## Cu1 Ga1 Zr1 in P-6m2, hexagonal
GGA-PBEsol results
near-Fermi-level density of states (DOS, window half-width ≈ 0.2 eV): 0.386 states/eV per atom
Voigt–Reuss–Hill shear modulus: 81.59 GPa
VRH Young's modulus: 203.6 GPa
elastic constant C11: 248.6 GPa
elastic constant C12: 94.59 GPa
elastic constant C13: 87.29 GPa

## LiYbO2, (001) film, about 7 Å thick, with Y for the outermost Yb
WC results
near-Fermi-level density of states (DOS, window half-width ≈ 0.2 eV): 1.108 states/eV per atom

## Co3 Pd1 in P6_3/mmc, hexagonal
GGA-PBEsol results
near-Fermi-level density of states (DOS, window half-width ≈ 0.2 eV): 0.667 states/eV per atom
spin polarisation in the vicinity of the Fermi level: -55.42 %
Voigt–Reuss–Hill shear modulus: 96.38 GPa
VRH Young's modulus: 252.9 GPa
elastic constant C11: 339.4 GPa
elastic constant C12: 183.8 GPa

## Au1 Ca1 Ga2 Pd1, (100) thin film, about 8 Å thick, orientation given in the ordered crystal's axes, with cadmium in place of the outermost gold
HSEsol results
near-Fermi-level density of states (DOS, window half-width ≈ 0.2 eV): 0.424 states/eV per atom